{"formula": "RuInGa2", "sg": "Pmn21, #31", "case": "temperature: 300, bands: hse06, carriers: holes, doping: 19", "xc": "perturbation theory (r2SCAN)", "electronic relative permittivity ε_el provided to AMSET": 19.0}
{"formula": "Ti3GeO8", "sg": "P-4m2, #115", "xc": "r2SCAN+U", "magnetic moment [μ_B/atom]": 0.00}
{"formula": "Ti3Ru2OsP3", "sg": "Amm2, #38", "xc": "r2SCAN meta-GGA", "electrical resistivity due to phonon scattering at 300 K in the direction of highest conductivity, calculated with r²SCAN [μΩ-cm]": 125.48, "resistivity ratio of the least conductive to the most conductive direction at the r2SCAN level": 4.84, "phonon-limited resistivity at 77 K from the Ziman formula (r2SCAN) [μΩ-cm]": 46.56, "temperature coefficient of the phonon-limited resistivity at 300 K in r2SCAN [% per K]": 0.358, "Drude momentum relaxation time at T = 300 K calculated with r²SCAN [fs]": 2.7, "r2SCAN plasma frequency [eV]": 2.66}
{"formula": "Ca4Nd2Pb2CO", "sg": "P4/mmm, #123", "case": "(100) surface plane", "xc": "r2SCAN meta-GGA", "surface energy σ [J/m2]": 0.93}
{"formula": "Sn5Te7", "sg": "C2/m, #12", "xc": "r2SCAN, intrinsic part, bands filled at 300 K", "σ_SH (r2SCAN, spin ∥ spin current) [ħ/e S/cm]": 161, "spin-Hall conductivity (SHC) at the r²SCAN level [ħ/e S/cm]": 60}
{"formula": "SnAs2", "sg": "Pbam, #55", "xc": "HSE06 hybrid DFT", "theoretical VBM–CBM gap [eV]": 0.90}
{"formula": "LiCa5BiS2F10", "sg": "I4mm", "xc": "r2SCAN meta-GGA", "volume per atom [Å^3/atom]": 15.2}
{"formula": "Au2Be", "sg": "I4/mmm, #139", "xc": "r2SCAN meta-GGA", "shear modulus μ [GPa]": 30, "Young's modulus [GPa]": 85}